[HISS] Si dangling bond with three Si back-bonds near the SiO2/Si0.75Ge0.25(001) interface, the Si0.75Ge0.25 strained to Si, 0.8 Å into the Si0.75Ge0.25 from interface 2, total charge 0, reaction: Si• + H2 → Si-H + H (remark: one path at one site in one model; the released atom ends up bonded, not free; an end point may not be fully relaxed; the path dips below its end; the same calculation in HSE06 missed its lab check): back-reaction barrier, E_b,rev = 0.88 eV, total-energy change from initial to final state = 0.30 eV
[HSE06 (partly with r²SCAN force constants) + T-matrix and Boltzmann transport] cubic BN, As interstitial (As_i), net charge +3 per defect, number density 1 x 10^20/cm^3, scattering by free charge carriers excluded (remark: the same calculation in r2SCAN missed its lab check on dopants that give free carriers; the defect's scattering is probably a little low): average phonon-defect scattering rate at 3 THz due to force-constant changes only = 1.1 ns⁻¹, average phonon-defect scattering rate at 4 THz due to force-constant changes only = 3.8 ns⁻¹, average phonon-defect scattering rate at 6 THz due to force-constant changes only = 28 ns⁻¹, average phonon-defect scattering rate at 8 THz due to force-constant changes only = 200 ns⁻¹, average phonon-defect scattering rate at 12 THz due to force-constant changes only = 270 ns⁻¹, average phonon-defect scattering rate at 16 THz due to force-constant changes only = 160 ns⁻¹
[LAK + Boltzmann transport with a constant mean free path] orthorhombic Hf3AlN [Cmcm], r2SCAN-optimized geometry with lattice parameters a < c < b (remark: not checked against measurements): relative resistivity change in a transverse magnetic field (orbital effect, averaged over three axes, B times mean free path of 100 T nm) = 2.0 %, relative resistivity change in a transverse magnetic field (orbital effect, averaged over three axes, B times mean free path of 1000 T nm) = 56 %, longitudinal orbital magnetoresistance Δρ/ρ at Bℓ = 100 T nm, averaged over three axes = 0.77 %, longitudinal orbital magnetoresistance Δρ/ρ at Bℓ = 1000 T nm, averaged over three axes = 17 %
[optB88-vdW//rev-vdW-DF2] CH2CH* + O* -> CH2C* + OH* on Pt (111) (remark: the same calculation in rev-vdW-DF2 missed its lab check): activation energy E_a (reference: reactants adsorbed separately) = 1.41 eV
[r²SCAN on HSE06 geometries] monoclinic InGaZnO4 [P2/m], Li incorporated on the Zn sublattice adjacent to N incorporated on the O sublattice (Li_Zn–N_O), Ga and Zn ordered in rows, charge +1, spin 1/2, on the O site with 2 Ga and 2 Zn at a mean 2.03 Å, about C1 symmetry, nucleus: Li with 4 O at 1.85 to 2.05 Å, part of the defect, 3.1 Å from the atom with the most spin (remark: this charge is never the stable one): isotropic HFCC of ⁷Li = -0.04 MHz, ⁷Li dipolar hyperfine coupling T (A∥ = a_iso + 2T) = 0.61 MHz, ⁷Li quadrupole coupling constant (QCC) = -0.11 MHz, Voronoi atomic spin population ρ = 0.000 electrons
[r²SCAN on r²SCAN+rVV10 geometries] 0.5 ML O(3-fold hollow)/Mo(110)-(2×1), O atom (in CO; bonded to C) of reacted W(CO)6 (split into C5O5W (on Mo and O) and CO (on Mo)), areal coverage of 0.89 per square nanometer (remark: other products may be lower): Bader atomic charge q(O) in the electronic ground state = -1.13 e, final-state Bader charge of O, including the core-hole charge = -0.74 e, ΔN_Bader of the adsorbate (core-hole state minus ground state, overestimates charge transfer) = 0.99
[r²SCAN-D4/SMD//B3LYP-D4 with 12 explicit outer waters] aqueous-phase conversion of [Y(H2O)8]³⁺ to [Y(C4H4O6)(H2O)5]⁺ by uptake of C4H4O6²⁻ and loss of 3 H2O, ligand, in any protonation state: L-tartrate (remark: the same calculation in ωB97M-V/SMD missed its lab check; the method's mean absolute error on like measurements is 1.9 log units): base-10 logarithm of the binding constant K at 25 °C = 9.6
[ωB97M-V/SMD//B3LYP-D4] splitting of the Si–O linkage of Si(NHSiH3)2(OH)-OSiH3 (a molecular model of silicon oxynitride) by a molecule of H3PO4 in aqueous media, extra explicit waters: 3, etchant: 1 M, mechanism: associative (remark: this method missed its lab check): electronic energy of the reactant complex relative to the isolated reactants = -49.8 kJ/mol, electronic energy of the Si–O bond-forming first transition state with respect to the separated reactants = -38.4 kJ/mol, electronic energy change from the separated reactants to the first intermediate (adduct) = -73.8 kJ/mol, ΔE(TS2, H transfer) relative to separated reactants = -41.5 kJ/mol, electronic energy of the second intermediate (adduct) relative to the isolated reactants = -80.2 kJ/mol, electronic energy at the third saddle point (forming Si···O bond) with the separated reactants taken as zero = -50.7 kJ/mol
[HISS] diamond-cubic Ge, substitutional S (S_Ge), μ_tot(q = +2) = 0 μB, μ_tot(q = +1) = 1 μB (remark: such values missed their lab check): reorganisation energy λ for q = +2, starting at the q = +1 equilibrium geometry = 0.03 eV, Huang–Rhys factor in charge state +2, starting from the geometry of charge state +1 = 1.3, ħΩ (charge +2, +2/+1 configuration coordinate) = 21 meV, reorganisation energy λ for q = +1, starting at the q = +2 equilibrium geometry = 0.03 eV, Huang–Rhys factor in charge state +1, starting from the geometry of charge state +2 = 1.3, ħΩ (charge +1, +2/+1 configuration coordinate) = 21 meV
[r²SCAN ΔSCF] amorphous InGaO_x (In/Ga = 1/1), In atom (with a share of the trapped electrons; neighbours O at 2.14, 2.16 and 2.17 Å; nearest metal Ga at 2.67 Å; 3.5 Å from the defect) at interstitial H (charge -1; as a hydroxyl; nearest metals Ga at 2.4 Å, Ga at 2.5 Å, In at 2.7 Å, In at 2.7 Å and Ga at 2.7 Å) (remark: not checked against measurements; a learned potential made the glass; metals trap two of the electrons, and in HSE06 such forms are almost never as stable as charge +1; includes a lasting rearrangement of the glass; without the cell's charged background, about 0.2 eV higher per unit of positive charge): In 3d binding energy relative to the average for indium in the defect-free film = -0.50 eV
[HSE06-D3//r²SCAN+rVV10] HCHO adsorbate on a hydroxylated TiO2(001) anatase surface with a terminal OH coverage of 4.7 per nm², coverage 0.78 per nm², reacted: CH3O2 (with OH from the surface, on Ti) (remark: not checked against measurements; the real surface's reconstruction is left out; other products may be lower): reaction energy for chemisorption from the gas, with reaction at the surface (negative = exothermic) = -1.14 eV
[HSE06 on r²SCAN geometries] amorphous 1:3:6 indium-gallium-zinc oxide, O atom (bonded to 2 Ga and 1 Zn; 3.93 Å from the defect) at an O vacancy holding one H (charge +1; as H on metal; the missing O was bonded to 2 Ga and 1 Zn; nearest metals Ga at 1.8 Å, Zn at 2.3 Å, Ga at 2.3 Å, Zn at 3.1 Å and Ga at 3.1 Å) (remark: such values missed their lab check; a learned potential made the glass): C_Q(¹⁷O) = 5.96 MHz
[rev-vdW-DF2] an adlayer of atomic F on Co(0001), 0.85 nm² cell (remark: not checked against measurements; at best metastable in rev-vdW-DF2; may be far too high, as forms that rebuild the surface were set aside): average formation energy per adsorbate at a coverage of 21.2 nm⁻², relative to gas-phase F2 = -1.65 eV
[HSE06 on r²SCAN geometries] amorphous 1:3:2 indium-gallium-zinc oxide, In atom (neighbours O at 2.10, 2.11, 2.17, 2.17, 2.26 and 2.29 Å; nearest metal Ga at 2.93 Å; 5.03 Å from the defect) at an O vacancy holding one H (charge 0; as H on metal; the missing O was bonded to 1 In, 1 Ga and 1 Zn; nearest metals Zn at 1.8 Å, Ga at 1.8 Å, In at 2.5 Å, Ga at 3.1 Å and Zn at 3.2 Å) (remark: not checked against measurements; a learned potential made the glass; this method's Ga and In couplings were 30 to 70% too small in two measured radicals; the isotropic part lacks core polarization; this form is never the stable one in HSE06): isotropic ¹¹⁵In HFCC = 94.0 MHz, A_min(¹¹⁵In) (hyperfine principal value of smallest magnitude) = 90.0 MHz, ¹¹⁵In hyperfine coupling tensor principal component (intermediate in magnitude) = 91.0 MHz, ¹¹⁵In hyperfine coupling tensor principal component (largest in magnitude) = 100 MHz
[optB88-vdW//rev-vdW-DF2] dissociation of adsorbed SiHOH into adsorbed SiOH and H on Ru(10-11) (remark: the same calculation in rev-vdW-DF2 missed its lab check): forward barrier E_a,fwd, referenced to the adsorbed reactant = 0.01 eV
[HSE06 + Boltzmann transport with a constant mean free path] tetragonal BaRh2P2 [I4/mmm], r2SCAN-optimized geometry (remark: the same calculation in r2SCAN missed its lab check): 295 K Hall concentration (unsigned, from the mean Hall coefficient) = 9.81 ×10²² cm⁻³, Hall mobility at 295 K normalized to a 1 nm mean free path = 0.431 cm²/Vs
[DFT (r2SCAN)] β-Ga2O3, N incorporated on the O sublattice adjacent to a Ga vacancy (N_O–V_Ga), charge +4, at a 4-fold site of Ga and a 4-fold site of O, C1 but nearly Cs symmetry, local vibrational mode: the 2nd highest of 3 (remark: its lab check passed, but had no case like this): harmonic frequency ω = 1343 1/cm, harmonic vibrational frequency with the defect's ¹⁴N replaced by ¹⁵N = 1309 1/cm
[PBE0-D3(BJ)//ωB97X-D3(BJ)] gas-phase dissociative electron attachment e⁻ + Pt(MeCp)Me2 → Pt(MeCp)Me + CH3⁻ (remark: not checked against measurements; a ground state's spin is unsure): 0 K thermochemical threshold energy = 2.62 eV
[DD-r²SCAN] diamond cubic Si [Fd-3m], Y interstitial (Y_i), μ_tot(q = +1) = 2 μB, μ_tot(q = 0) = 3 μB (remark: the spin is unsure; such barriers missed their lab check, and real ones can be far lower): nonradiative electron capture barrier in the Marcus approximation, charge state +1 before capture = 0.19 eV
[B2GP-PLYP-D3(BJ)//ωB97X-D3(BJ)] gas-phase ion-pair formation e⁻ + Ti(C5Me5)(OMe) → Ti(OMe)⁺ + C5Me5⁻ + e⁻ (remark: not checked against measurements): 0 K thermochemical threshold energy = 9.24 eV
[a collision-limit estimate on CCSD(T)//PBE0-D3(BJ)] the gas-phase reaction GaH2Et → GaHEt + H (remark: not checked against measurements): upper-limit estimate of log10(k_∞ / s⁻¹) at T = 200 °C = -20.8, upper-limit estimate of log10(k_∞ / s⁻¹) at T = 300 °C = -14.3, upper-limit estimate of log10(k_∞ / s⁻¹) at T = 400 °C = -9.6
[r²SCAN+rVV10] H-containing amorphous SiOCN (11 at.% H, simulated as Si40O40N18C10H14), reaction Si-N + HF → Si-F + H-N of one molecule with one Si-N bond, minimum over the sampled bonds of this type (remark: this method missed its lab check on reaction energies; the glass is a bond-switching model): reaction energy relative to the gas-phase molecule and the pristine glass (negative = exothermic) = -1.75 eV
[r²SCAN+rVV10] H2O on clean monoclinic WO3(001), adsorbed without dissociation, 0.92/nm²: shortest bond from adsorbate O to surface W = 2.29 angstrom, closest H···O hydrogen-bonding contact from adsorbate O-H to the acceptor O = 1.93 angstrom, largest change in O-H bond length on adsorption = 0.016 angstrom
[DD-RSH-CAM] cubic SrTiO3 [Pm-3m], F interstitial (F_i) (remark: a lower state may be missing; this method missed its lab check): (−/+) CTL above the VBM = 2.77 eV, (−/+) CTL below the CBM = 1.50 eV